formula	space group	case	theory	remark	result	expt.
YScAu2Ge2	P3m1	biaxially strained by +1.6% in the (0001) plane	rev-vdW-DF2	doubtful: the average over energy may be far from the value at the Fermi level itself, and can even change the other way	DOS near E_F (about ±0.2 eV) 0.248 states/eV per atom	-
Cr4Pd	Fmmm	-	PET-OMat-S (machine-learned potential)	-	lowest zone-centre optic mode frequency (negative when imaginary) -95.59 cm⁻¹	-
SbNO	Cc	biaxially strained by +0.5% in the (001) plane	PET-OMat-S (machine-learned potential)	-	lowest zone-centre optic mode frequency (negative when imaginary) 140.3 cm⁻¹	-
HfNi6Sn	P-6m2	-	MACE-MPA-0 (machine-learned potential)	-	C44 56.65 GPa; Poisson's ratio from the Hill-averaged bulk and shear moduli 0.344; v_L (polycrystal) 4.945 km s⁻¹; transverse wave speed c_T in a polycrystalline solid 2.413 km s⁻¹; Debye temperature from elastic wave velocities 343.9 K	-
Ag3TaS3Se	R3m	-	HSE06	-	calculated band-gap energy 2.64 eV	-
SrCdSi	P63/mmc	-	PBEsol	-	DOS near E_F (about ±0.2 eV) 0.223 states/eV per atom; G_VRH 34.12 GPa; VRH-averaged elastic modulus E 82.54 GPa; C11 122.3 GPa; C12 33.40 GPa; C13 27.70 GPa	-
CsAs	Cmcm	-	HSE06	-	calculated band-gap energy 0.00 eV	-
YCuSe2	P2/m	-	PBEsol	-	directional harmonic mean hole mass ⟨1/m_h*⟩⁻¹ 0.304 m0; G_VRH 30.45 GPa; VRH-averaged elastic modulus E 78.51 GPa; Poisson's ratio from the Hill-averaged bulk and shear moduli 0.289; v_L (polycrystal) 4.202 km s⁻¹	-
TaNb	Fd-3m	-	BEEF-vdW	-	heat of formation 0.00 eV atom⁻¹	-
rocksalt quicklime	-	+1.6% (111) biaxial strain, out-of-plane dimension fixed	LDA	-	static dielectric constant ε_0 16.2	unstrained CaO (Fm-3m): static permittivity 12.01 (273 K, at 1 kHz and 10 kHz, capacitance)
SrCaAu2	Fm-3m	-	optPBE-vdW	-	lowest zone-centre optic mode frequency (negative when imaginary) 49.32 cm⁻¹	-
cubic zinc telluride	-	-	HSE06	-	calculated minimum direct energy gap 2.239 eV	band gap 2.26 eV (298 K)
Zr2PdSb3	P-4m2	-	PBEsol	without LO-TO splitting	highest optical phonon frequency at Γ 197 cm⁻¹	-
BiSbSTe2	Cm	-2% uniaxial strain parallel to [010]	rVV10	without LO-TO splitting	highest optical phonon frequency at Γ 205 cm⁻¹	-
ZnLa3O	Pm-3m	-	SevenNet-l3i5 (machine-learned potential)	-	lowest zone-centre optic mode frequency (negative when imaginary) 38.01 cm⁻¹	-
VPdSi	P63mc	using the VCoSi cell parameters	TM	-	DOS near E_F (about ±0.2 eV) 0.985 states/eV per atom	-
Ti4S3O3	C2	-	PBEsol	-	D_calc 4.003 g/cm³; mean nearest-neighbour distance 2.127 Å; unit-cell edge length a 5.299 Å; lattice constant b 10.23 Å; lattice constant c 5.304 Å; conventional unit cell angle β 104.5 degrees	-
Au5Cd	P-62m	-	HSEsol	-	calculated band-gap energy 0.00 eV	-
delafossite cuprous aluminate	R-3m	-	RPA@r2SCAN	-	heat of formation -2.38 eV atom⁻¹	-
AgAuAl2O4	P-6m2	-	PBEsol	-	heat of formation -2.02 eV atom⁻¹	-
Ba3Ca3BiSb2H3	R32	-	SevenNet-0 (machine-learned potential)	-	G_VRH 5.50 GPa; VRH-averaged elastic modulus E 15.43 GPa; Γ-point frequency of the computational cell's topmost phonon branch 779.0 cm⁻¹; ΔE_mix vs. P-6m2 BaCaBiH and P-6m2 BaCaSbH -1.699 meV atom⁻¹; Poisson's ratio from the Hill-averaged bulk and shear moduli 0.401; v_L (polycrystal) 2.705 km s⁻¹	-
Cu3AgIn	Cm	-	PBEsol+SOC	-	calculated band-gap energy 0.00 eV	-
BaCaBO3F	P-6	-	r2SCAN	-	CBM effective mass 0.53 m0	-
Ca3SrO4	Cmmm	-	optPBE-vdW	-	heat of formation -3.16 eV atom⁻¹	-
WSi	P213	-	r2SCAN	-	heat of formation -0.16 eV atom⁻¹	-
Cu2GeS2Te	Cm	-	PBE0-1/3+SOC	doubtful	calculated band-gap energy 2.33 eV	-
MgB	R-3m	-	PBEsol	-	V/N 12.5 Å3/atom	-
Sr2AlO4	I4/mmm	-	SevenNet-0 (machine-learned potential)	without LO-TO splitting	highest optical phonon frequency at Γ 574 cm⁻¹	-
CaThF6	Fm-3m	-	HSE06	without LO-TO splitting	highest optical phonon frequency at Γ 571 cm⁻¹	-
Hf4ZnCu	P4/mmm	-	LAK	-	V/N 19.8 Å3/atom	-
lead metaniobate	C2/m	-	WC	-	directional harmonic mean hole mass ⟨1/m_h*⟩⁻¹ 0.735 m0	-
Mg2Hg5Te7	R3m	-	PBEsol	-	C44 11.38 GPa; Poisson's ratio from the Hill-averaged bulk and shear moduli 0.352; v_L (polycrystal) 2.922 km s⁻¹; transverse wave speed c_T in a polycrystalline solid 1.395 km s⁻¹; Debye temperature from elastic wave velocities 143.9 K	-